DFT results

Within PBE, MgZnSe2 [R3m] is found to have a calculated direct band gap of 1.547 eV.